r2SCAN+rVV10 shifted to the HSE06 gap run on CaTe2 (space group I4/mcm) finished: computed absorption onset relative to the band gap = 1.29 eV, energy at which direct absorption first reaches 10 per micrometre = 2.15 eV, α_dir(589 nm) = 6.5 per μm, ideal solar cell efficiency for a 0.5 μm thick absorber with direct absorption only = 5.1 %
r2SCAN+U shifted to the HSE06 gap run on Co3BiO8 (space group C2/m) finished: computed absorption onset relative to the band gap = 0.10 eV, energy at which direct absorption first reaches 10 per micrometre = 2.71 eV, α_dir(589 nm) = 0.00 per μm, ideal solar cell efficiency for a 0.5 μm thick absorber with direct absorption only = 12.9 %
r2SCAN+rVV10 shifted to the HSE06 gap run on chalcostibite copper antimony disulphide (space group Pnma) finished: computed absorption onset relative to the band gap = 0.11 eV, energy at which direct absorption first reaches 10 per micrometre = 2.38 eV, α_dir(589 nm) = 7.4 per μm, ideal solar cell efficiency for a 0.5 μm thick absorber with direct absorption only = 26.4 %
r2SCAN shifted to the HSE06 gap run on PaCsN2 (space group R-3m) finished: computed absorption onset relative to the band gap = 0.41 eV, energy at which direct absorption first reaches 10 per micrometre = 3.53 eV, α_dir(589 nm) = 0.00 per μm, ideal solar cell efficiency for a 0.5 μm thick absorber with direct absorption only = 7.7 %
r2SCAN shifted to the HSE06 gap + SOC run on NpBiSrO6 (space group P-31c) finished: computed absorption onset relative to the band gap = 0.00 eV, energy at which direct absorption first reaches 10 per micrometre = 3.62 eV, α_dir(589 nm) = 0.00 per μm, ideal solar cell efficiency for a 0.5 μm thick absorber with direct absorption only = 9.3 %
r2SCAN shifted to the HSE06 gap + SOC run on BiNaSe2 (space group R-3m) finished: computed absorption onset relative to the band gap = 0.18 eV, energy at which direct absorption first reaches 10 per micrometre = 1.76 eV, α_dir(589 nm) = 19 per μm, ideal solar cell efficiency for a 0.5 μm thick absorber with direct absorption only = 27.4 %
r2SCAN+rVV10 shifted to the HSE06 gap run on Ga5AuTe8 (space group C2) finished: computed absorption onset relative to the band gap = 0.82 eV, energy at which direct absorption first reaches 10 per micrometre = 1.90 eV, α_dir(589 nm) = 18 per μm, ideal solar cell efficiency for a 0.5 μm thick absorber with direct absorption only = 12.2 %
r2SCAN+rVV10 shifted to the HSE06 gap run on NpCs2I4Cl2 (space group C2/m) finished: computed absorption onset relative to the band gap = 0.18 eV, energy at which direct absorption first reaches 10 per micrometre = 3.10 eV, α_dir(589 nm) = 0.00 per μm, ideal solar cell efficiency for a 0.5 μm thick absorber with direct absorption only = 9.7 %
r2SCAN+rVV10 shifted to the HSE06 gap run on Os2OCl8 (space group C2/m) finished: computed absorption onset relative to the band gap = 0.13 eV, energy at which direct absorption first reaches 10 per micrometre = 2.26 eV, α_dir(589 nm) = 3.7 per μm, ideal solar cell efficiency for a 0.5 μm thick absorber with direct absorption only = 23.3 %
r2SCAN+rVV10 shifted to the HSE06 gap run on CrKP2Se7 (space group C2) finished: computed absorption onset relative to the band gap = 0.10 eV, energy at which direct absorption first reaches 10 per micrometre = 2.70 eV, α_dir(589 nm) = 0.00 per μm, ideal solar cell efficiency for a 0.5 μm thick absorber with direct absorption only = 13.8 %
r2SCAN shifted to the HSE06 gap run on K3OsO6H2 (space group P21/m) finished: computed absorption onset relative to the band gap = 0.06 eV, energy at which direct absorption first reaches 10 per micrometre = 4.18 eV, α_dir(589 nm) = 0.00 per μm, ideal solar cell efficiency for a 0.5 μm thick absorber with direct absorption only = 8.1 %
r2SCAN+rVV10 shifted to the HSE06 gap run on SnNpCs2Te4 (space group P2/m) finished: computed absorption onset relative to the band gap = 0.00 eV, energy at which direct absorption first reaches 10 per micrometre = 2.41 eV, α_dir(589 nm) = 8.8 per μm, ideal solar cell efficiency for a 0.5 μm thick absorber with direct absorption only = 16.0 %